Calculated properties

At the HISS level, N on C's site with added H near the interface of nitrided SiO2 on the polar faces of 4H-SiC (6.4 Å into the 4H-SiC from interface 1, the Si face, (0001), of 4H-SiC against nitrided SiO2) (remark: one site in one model; not checked against measurements) shows a binding energy (positive if bound) relative to a free H atom (Fermi level at mid-gap of 4H-SiC) of 0.33 eV and a binding energy (positive if bound) relative to a free H atom (Fermi level at the CBM of 4H-SiC) of 2.17 eV. At the rev-vdW-DF2 level, the elementary step Co(CO)<sub>3</sub>(NO)* → Co(CO)<sub>3</sub>* + NO* on CoSi(100) (Co/Si termination) precovered with 12.8 H per nm² (1.17 nm² cell) (remark: this method missed its lab check on clean surfaces' barriers; the layer rearranges into a higher form than its reference, and a lower one may exist; only an estimate, as no saddle converged; further bonds break past the saddle) shows an energy of the transition state relative to the gas-phase reactant of 0.12 eV. At the DD-r2SCAN level, Ir on Zr's site in monoclinic ZrO2 (space group P21/c) (net spin 1 μB at charge -4 and 0 μB at charge -5) (remark: it has rearranged away from the named sites; one charge is never the lowest (negative U); such values missed their lab check) shows a vertical emission energy if radiative (electron capture at charge -4) of 0.15 eV and a vertical photoionization energy (electron release from charge -5) of 2.25 eV. According to rev-vdW-DF2 on r2SCAN+rVV10 geometries, one He atom in amorphous phase of Hf<sub>2</sub>Si<sub>2</sub>O<sub>5</sub>N<sub>2</sub> (at one cell's lowest site, centred 2.6 Å from the nearest atom of the undisturbed glass, closest contact He to O 2.64 Å) (remark: not checked against measurements; a learned potential made the glass) has a solution energy (from the free gas, negative if bound) of 0.04 eV. According to r2SCAN ΔSCF on r2SCAN+rVV10 geometries, a Br atom (in BrGa; bonded to Ga) of reacted GaBr3 (split into BrGa (on Cu) and 2 × Br (on Cu)) on pristine copper (111) substrate (coverage 1.14 per nm²) (remark: not checked against measurements; other products may be lower; a charge-transfer final state, so the main line may lie higher) has a core-level Br 3d5/2 binding-energy shift (relative to Br bonded to Ga in gaseous GaBr3, after adding the adsorbate-free surface's work function) of -2.62 eV and a final-state (screening) part of the Br 3d5/2 shift (relative to Br bonded to Ga in gaseous GaBr3, after adding the adsorbate-free surface's work function) of -2.18 eV. At the r2SCAN level, cubic indium arsenide (space group F-43m) (under a constant hydrostatic pressure of 4 GPa, in tension along [100], other stresses relaxed, stress and strain counted from the hydrostatic state) (remark: past the first instability in r2SCAN) shows a lowest phonon frequency (over a small supercell's wavevectors without the translations, negative if imaginary, at 22.5% tensile strain) of 0.95 THz, a lowest phonon frequency (over a small supercell's wavevectors without the translations, negative if imaginary, at 25% tensile strain) of 0.80 THz and a lowest phonon frequency (over a small supercell's wavevectors without the translations, negative if imaginary, at 27.5% tensile strain) of 0.76 THz. According to r2SCAN with HSE06 band edges, interstitial Ti in cubic Sc2O3 (space group Ia-3) (in the growth that favours it most, with chemical potentials relative to the elements of 0 eV for Ti) (remark: a lower state may be missing; an unsure finite-size correction; not checked against measurements) has a formation energy with Fermi level at valence band top (charge +4) of -10.74 eV, a formation energy with Fermi level at valence band top (charge +3) of -8.20 eV and a formation energy with Fermi level in mid gap of 0.34 eV. According to r2SCAN, a Zn atom (bonded to 4 O at 1.91 to 2.03 Å) (the 3rd highest in coupling of 3 such) in amorphous In-Zn oxide (In:Zn = 1:5) (defect-free, quenched sample 4) (remark: such values missed their lab check; a learned potential made the glass) has a quadrupole coupling C_Q of ⁶⁷Zn of -19.0 MHz and a field-gradient asymmetry η of 0.88. At the harmonic transition-state theory on optB88-vdW//rev-vdW-DF2 level, the reaction Cu(dmap)2* → Cu(CH3N(CH3)CH2C(CH3)O)(dmap)* + H* on Al-terminated θ-CuAl2(001) precovered with 16.4 H per nm² (1.83 nm² cell, dmap: 1-dimethylamino-2-propoxide) (remark: the same calculation in rev-vdW-DF2 missed its lab check on clean surfaces' barriers; the surface itself rearranges; a bond is so stretched that an adsorbate may be little more than its pieces; the layer rearranges into a higher form than its reference, and a lower one may exist; an adsorbed state may be short-lived; it may split as it lands; the saddle has no imaginary mode on a rigid slab; may include a further rebuilding of the surface; may be too fast, as any rise to the separated fragments isn't counted) shows a log10 of the forward rate constant in s⁻¹ (200 °C) of -6.1, a log10 of the forward rate constant in s⁻¹ (300 °C) of -2.8 and a log10 of the forward rate constant in s⁻¹ (400 °C) of -0.5. At the HSE06 on r2SCAN geometries level, a Zn atom (bonded to 4 O; 3.31 Å from the defect) at interstitial H (charge -1; as a hydroxyl; nearest metals Ga at 2.4 Å, Zn at 2.5 Å, Ga at 2.7 Å, Zn at 2.8 Å and Ga at 2.9 Å) in a-Ga-Zn-O (cation ratio Ga:Zn = 2:1) (remark: such values missed their lab check; a learned potential made the glass; metals trap two of the electrons; includes a lasting rearrangement of the glass) shows a quadrupole coupling C_Q of ⁶⁷Zn of 13.8 MHz. At the LAK on r2SCAN geometries level, a Ga atom (neighbours O at 1.82, 1.83, 1.87 and 1.92 Å; nearest metal Ga at 2.98 Å; 2.06 Å from the defect) at an O vacancy (charge +2; the missing O was bonded to 3 Ga; nearest metals Ga at 2.0 Å, Ga at 2.1 Å, Ga at 2.7 Å, Ga at 2.9 Å and Ga at 3.3 Å) in a-Ga-Zn-O (cation ratio Ga:Zn = 5:1) (remark: such values missed their lab check; a learned potential made the glass; includes a lasting rearrangement of the glass) shows a quadrupole coupling C_Q of ⁷¹Ga of 35.1 MHz and a field-gradient asymmetry η of 0.25. According to ωB97M(2) with measured sublimation enthalpies and rev-vdW-DF2's formation energy of the solid, the reaction Ti(CH3)Cl3(g) + 2 SiH3N(CH3)2(g) → TiSi2(s) + 2 CH3NCH2(g) + 2 H2(g) + CH4(g) + 3 HCl(g) (remark: the same calculation in ωB97M-V missed its lab check) has a reaction enthalpy at 298 K of 3.16 eV.